Calculated properties

tetragonal La1 P2 Rh2 (No. 129), neutral vacant rhodium site (5-fold site), supercell size: 40 atoms, reference: pure elements
functional: HSE06
remark: doubtful: it includes the strain energy of another functional's geometry
formation enthalpy: 2.9 eV

La2 O1 S2, thin film exposing the (010) face, thickness: approx. 8 Å, indexing: ordered cell, substitution: Se for outermost S
functional: r2SCAN
E_vac − E_CBM: 2.9 eV